Simulation summary

* Al(C<sub>2</sub>H<sub>5</sub>)Cl<sub>2</sub>* on Al/Cu-terminated η2-CuAl(001), Miller indices in the b < c < a setting: rev-vdW-DF2 (remark: this method missed its lab check) adsorption energy (negative if bound) -2.14 eV, formation energy (against Al(s), CH4(g), HCl(g) and H2(g)) -2.89 eV